{"formula": "Ba3Fe3Ge2NbO14", "sg": "P321, trigonal", "xc": "DFT-HSE06", "calculated Eg (direct) [eV]": 4.26, "density [g cm⁻³]": 5.03, "energy above the lowest-energy combination of other phases [meV per atom]": -6}
{"formula": "PdCu5", "sg": "Cmmm, orthorhombic", "xc": "DFT-r2SCAN", "elongation of the equilibrium crystal shape": 1, "flatness of the Wulff polyhedron": 1.01, "surface energy weighted by Wulff facet area fractions [J/m^2]": 1.624, "energy of formation of a 5 nm nanocrystal [eV per atom]": 0.091, "sphericity of the Wulff shape": 0.94}
{"formula": "CsGaP", "sg": "Immm, orthorhombic", "xc": "DFT-HSE06", "calculated band gap Eg [eV]": 0.27}
{"formula": "ThTe3 (thorium tritelluride)", "sg": "Cmcm, orthorhombic", "xc": "r²SCAN+rVV10", "enthalpy of formation [eV per atom]": -1.10}